rev-vdW-DF2 predicts that the reaction CH3CH2CH2* → CH3CHCH2* + H* on Mo(110) has a C-H distance in the transition state (breaking bond) of 1.54 Å, a magnitude of the transition state's imaginary frequency (rigid slab) of 898 cm-1, a net Bader charge on the adsorbate in the transition state of -0.67 e and a zero-point correction to the forward barrier of -0.14 eV.

rev-vdW-DF2 predicts that the reaction Ru(cymene)(chd)* → Ru(cyclo[C(C(CH3)2)CHCHC(CH3)CHCH])(chd)* + H* on Ru(0001) precovered with 3.8 NH per nm² (1.59 nm² cell, chd: 1,3-cyclohexadiene, cymene: p-cymene) (remark: the barrier may be too high, as the path starts above the reactants' lowest state) has a C-H distance in the transition state (breaking bond) of 1.47 Å, a magnitude of the transition state's imaginary frequency (rigid slab) of 824 cm-1, a net Bader charge on the adsorbate in the transition state of -0.32 e and a zero-point correction to the forward barrier of -0.26 eV.

rev-vdW-DF2 predicts that the reaction cyclo[CCCH2CH2CHCHCHCH2]* + O* → cyclo[CCCH2CH2CCHCHCH2]* + OH* on Rh(211) has a C-H distance in the transition state (breaking bond) of 1.37 Å, a H-O distance in the transition state (forming bond) of 1.19 Å, a magnitude of the transition state's imaginary frequency (rigid slab) of 1357 cm-1, a net Bader charge on the adsorbate in the transition state of -0.95 e and a zero-point correction to the forward barrier of -0.19 eV.

rev-vdW-DF2 predicts that CH₃CH₂CH₂(a) → CH₃CH₂CH(a) + H(a) on the Ir(111) facet has a C-H distance in the transition state (breaking bond) of 1.48 Å, a magnitude of the transition state's imaginary frequency (rigid slab) of 636 cm-1, a net Bader charge on the adsorbate in the transition state of -0.05 e and a zero-point correction to the forward barrier of -0.11 eV.